* Sc3TiN4 (Cmmm), neutral N vacancy (next to 4 Sc and 2 Ti), 32-atom cell: PBEsol D(E) averaged from about 0.4 eV below to about 0.4 eV above EF 0.222 states/eV per atom
* rhombohedral Sb (R-3m, #166), substitutional Sc (Sc_{Sb}), 1.85% Sc: PBEsol (remark: doubtful: the k-mesh, or the interpolation on it, may be too coarse) D(E) averaged from about 0.4 eV below to about 0.4 eV above EF 0.249 states/eV per atom
* Pt5In (P-62m, #189): HSE06 D(E) averaged from about 0.4 eV below to about 0.4 eV above EF 0.757 states/eV per atom
* YPt2B2C (I4/mmm, #139): SCAN D(E) averaged from about 0.4 eV below to about 0.4 eV above EF 0.278 states/eV per atom
* TaPd3 (P21/m, #11): PBEsol D(E) averaged from about 0.4 eV below to about 0.4 eV above EF 0.433 states/eV per atom
* Sr2CaZn9 (C2/m, #12), neutral Sr vacancy defect (v_{Sr}), 36-atom cell: PBEsol D(E) averaged from about 0.4 eV below to about 0.4 eV above EF 0.474 states/eV per atom
* Sc4IrNi2Cu (R-3m, #166), Fe-on-Ni substitution (Fe_{Ni}), 12.5% Fe: r2SCAN+rVV10 D(E) averaged from about 0.4 eV below to about 0.4 eV above EF 0.556 states/eV per atom
* ZrTi2AgN (P4/mmm, #123): r2SCAN+SOC D(E) averaged from about 0.4 eV below to about 0.4 eV above EF 0.742 states/eV per atom
* L12 YPd3 (Pm-3m, #221), neutral Y vacancy defect (v_{Y}), 32-atom cell: HISS D(E) averaged from about 0.4 eV below to about 0.4 eV above EF 0.305 states/eV per atom
* In5GaTe4Se2 (P3m1, #156), Si-on-In substitution (Si_{In}) (site 4 of 5), 1 in 15: mBEEF D(E) averaged from about 0.4 eV below to about 0.4 eV above EF 0.376 states/eV per atom
* Y4ZnGa3 (Pmm2), Li substituting for Ga (site 3 of 3), 1 in 12: vdW-DF2 D(E) averaged from about 0.4 eV below to about 0.4 eV above EF 1.068 states/eV per atom
* ordered NbW0.5Mo0.5 (P4/mmm, #123), neutral interstitial C atom (C_{i}), 32-atom cell: HSE06 D(E) averaged from about 0.4 eV below to about 0.4 eV above EF 0.522 states/eV per atom
* Fe2CrCSn (P4/mmm, #123), Mn-on-Cr substitution (Mn_{Cr}), 25% Mn: BEEF-vdW D(E) averaged from about 0.4 eV below to about 0.4 eV above EF 0.840 states/eV per atom, spin polarisation near the Fermi level -25.78 %, net magnetic moment of the simulation cell (spin only) 14.61 μ_B, max. atomic spin moment ms 1.633 μ_B
* Rh7Pt (Fm-3m), Co substituting for Pt, 1 in 4: HSE06 D(E) averaged from about 0.4 eV below to about 0.4 eV above EF 0.872 states/eV per atom, max. atomic spin moment ms 2.434 μ_B
* ScRhSi3 (Cmmm): LDA (VWN) D(E) averaged from about 0.4 eV below to about 0.4 eV above EF 0.460 states/eV per atom
* Ba6Zn6Ge3Sn2Si (P-62m, #189): PBEsol D(E) averaged from about 0.4 eV below to about 0.4 eV above EF 0.417 states/eV per atom, mixing energy relative to Ba2Zn2GeSn and Ba2Zn2GeSi in the P-6m2 structure -3.158 meV per atom